compound & symmetry & system & functional & result & experiment \\
\hline
Mo$_{4}$Rh$_{3}$Ni$_{3}$ & #156 & - & PBEsol & theoretical density 10.66 g/cm^3; average nearest-neighbor distance ⟨d$_{NN}$⟩ 2.592 Å; lattice parameter a 2.693 Å; length of lattice vector c 21.55 Å; average Rh-site bond length (12 nearest neighbors) 2.648 Å & - \\
Sc$_{2}$Te$_{2}$Se & #71 & - & r2SCAN & theoretical density 4.992 g/cm^3; average nearest-neighbor distance ⟨d$_{NN}$⟩ 2.796 Å; lattice parameter a 3.946 Å; lattice constant b 5.866 Å; length of lattice vector c 12.19 Å; average Te-site bond length (4 nearest neighbors) 2.920 Å & - \\
Ti6AlGa2N3 & C2/m & C2/m order with 33% unlike pairs & r2SCAN & theoretical density 5.275 g/cm^3; average nearest-neighbor distance ⟨d$_{NN}$⟩ 2.257 Å; lattice parameter a 5.170 Å; lattice constant b 8.956 Å; length of lattice vector c 13.59 Å; β (conventional cell) 97.26 deg & - \\
YAg$_{2}$Ga$_{2}$ & #139 & - & r2SCAN & theoretical density 7.423 g/cm^3; average nearest-neighbor distance ⟨d$_{NN}$⟩ 2.744 Å; lattice parameter a 4.049 Å; length of lattice vector c 12.12 Å; average Ga-site bond length (8 nearest neighbors) 2.752 Å & - \\
CuScSe$_{2}$ & #156 & - & PBEsol & theoretical density 5.440 g/cm^3; average nearest-neighbor distance ⟨d$_{NN}$⟩ 2.449 Å; lattice parameter a 3.889 Å; length of lattice vector c 6.211 Å; average Cu-site bond length (4 nearest neighbors) 2.383 Å & CuScSe2 (trigonal, P-3): density = 5.39 g/cm³ (X-ray) \\
Na$_{4}$Cu$_{2}$I$_{5}$Cl & #12 & - & HSE06 & theoretical density 4.170 g/cm^3; average nearest-neighbor distance ⟨d$_{NN}$⟩ 2.795 Å; lattice parameter a 7.735 Å; lattice constant b 12.93 Å; length of lattice vector c 7.755 Å; β (conventional cell) 114.1 deg & - \\
TaPt3 & Pm-3m & -1% biaxial strain in the (110) plane & r2SCAN & theoretical density 20.38 g/cm^3; average nearest-neighbor distance ⟨d$_{NN}$⟩ 2.783 Å; shortest Ta–neighbor distance in the first coordination shell 2.783 Å; longest Ta bond length in the first coordination shell 2.851 Å; strain perpendicular to the (110) plane 1.450 % & - \\
C4H8N2S4 & C2/m & - & r2SCAN+D3(BJ) & theoretical density 1.426 g/cm^3; average nearest-neighbor distance ⟨d$_{NN}$⟩ 1.242 Å; lattice parameter a 9.960 Å; lattice constant b 12.37 Å; length of lattice vector c 4.131 Å; β (conventional cell) 103.6 deg & - \\
HfNbS$_{2}$Te$_{2}$ & #156 & - & r2SCAN+rVV10 & theoretical density 6.609 g/cm^3; average nearest-neighbor distance ⟨d$_{NN}$⟩ 2.621 Å; lattice parameter a 3.654 Å; length of lattice vector c 12.83 Å; average Nb-site bond length (6 nearest neighbors) 2.665 Å & - \\
PdPbBr$_{6}$ & #166 & - & r2SCAN+rVV10 & theoretical density 5.165 g/cm^3; average nearest-neighbor distance ⟨d$_{NN}$⟩ 2.562 Å; lattice parameter a 10.87 Å; length of lattice vector c 7.474 Å; mean radius of the first coordination shell around the bromine site 2.489 Å & - \\
Cs$_{2}$TaCl$_{4}$I$_{2}$ & #139 & - & r2SCAN & theoretical density 4.334 g/cm^3; average nearest-neighbor distance ⟨d$_{NN}$⟩ 2.812 Å; lattice parameter a 7.858 Å; length of lattice vector c 10.45 Å; average Ta-site bond length (4 nearest neighbors) 2.406 Å & - \\
Tl2Ag2SeS & Ima2 & - & r2SCAN & theoretical density 8.173 g/cm^3; average nearest-neighbor distance ⟨d$_{NN}$⟩ 2.863 Å; lattice parameter a 8.527 Å; lattice constant b 8.523 Å; length of lattice vector c 16.45 Å & - \\
Nb$_{2}$MoO$_{6}$ & #143 & - & r2SCAN & theoretical density 6.145 g/cm^3; average nearest-neighbor distance ⟨d$_{NN}$⟩ 1.993 Å; lattice parameter a 5.028 Å; length of lattice vector c 9.324 Å & - \\
HfIrIn$_{5}$ & #123 & - & r2SCAN & theoretical density 10.33 g/cm^3; average nearest-neighbor distance ⟨d$_{NN}$⟩ 2.847 Å; lattice parameter a 4.583 Å; length of lattice vector c 7.234 Å; mean radius of the first coordination shell around the indium site 3.100 Å & - \\
Mg2ScIn3 & Cmmm & - & PBEsol & theoretical density 5.608 g/cm^3; average nearest-neighbor distance ⟨d$_{NN}$⟩ 3.095 Å; lattice parameter a 4.455 Å; lattice constant b 13.55 Å; length of lattice vector c 4.297 Å; average Sc-site bond length (12 nearest neighbors) 3.131 Å & - \\
ScAgLi$_{2}$ & #225 & - & PBEsol & theoretical density 4.130 g/cm^3; lattice parameter a 6.448 Å; average Li-site bond length (8 nearest neighbors) 2.792 Å & - \\
Au$_{6}$PbBi & #25 & - & PBEsol & theoretical density 16.29 g/cm^3; average nearest-neighbor distance ⟨d$_{NN}$⟩ 2.863 Å; lattice parameter a 4.581 Å; lattice constant b 5.780 Å; length of lattice vector c 6.153 Å; average Pb-site bond length (12 nearest neighbors) 3.200 Å & - \\
CoGe$_{2}$ & #136 & - & r2SCAN & theoretical density 6.841 g/cm^3; average nearest-neighbor distance ⟨d$_{NN}$⟩ 2.281 Å; lattice parameter a 5.638 Å; length of lattice vector c 3.118 Å; minimum distance from Co to any other atom 2.281 Å & CoGe2 (face-centered orthorhombic): density = 7.5 g/cm³ \\
MgTe & #216 & - & r2SCAN & theoretical density 3.733 g/cm^3; average nearest-neighbor distance ⟨d$_{NN}$⟩ 2.800 Å; lattice parameter a 6.466 Å; average Mg-site bond length (4 nearest neighbors) 2.800 Å & a = 6.42 Å (zincblende); MgTe (wurtzite, P63mc): density = 3.85 g/cm³ \\
In2AlGaP2As2 & P1 & - & HSE06 & theoretical density 4.616 g/cm^3; average nearest-neighbor distance ⟨d$_{NN}$⟩ 2.449 Å; lattice parameter a 8.165 Å; lattice constant b 8.178 Å; length of lattice vector c 8.181 Å & - \\
NbTa$_{2}$Fe$_{3}$ & #123 & - & PBEsol & theoretical density 12.41 g/cm^3; average nearest-neighbor distance ⟨d$_{NN}$⟩ 2.611 Å; lattice parameter a 3.025 Å; length of lattice vector c 9.097 Å; average Nb-site bond length (8 nearest neighbors) 2.642 Å & - \\
NaCuZrSe$_{3}$ & #63 & - & r2SCAN & theoretical density 5.199 g/cm^3; average nearest-neighbor distance ⟨d$_{NN}$⟩ 2.562 Å; lattice parameter a 3.845 Å; lattice constant b 13.56 Å; length of lattice vector c 10.16 Å; mean radius of the first coordination shell around the selenium site 2.414 Å & - \\
Ba2Y2Si2O & I4/mmm & - & r2SCAN & theoretical density 4.548 g/cm^3; average nearest-neighbor distance ⟨d$_{NN}$⟩ 2.752 Å; lattice parameter a 4.691 Å; length of lattice vector c 17.41 Å; average Si-site bond length (4 nearest neighbors) 3.086 Å & - \\
Mg$_{2}$GdPt$_{9}$ & #166 & - & PBEsol & theoretical density 15.66 g/cm^3; average nearest-neighbor distance ⟨d$_{NN}$⟩ 2.723 Å; lattice parameter a 5.261 Å; length of lattice vector c 26.03 Å; mean radius of the first coordination shell around the platinum site 2.655 Å & - \\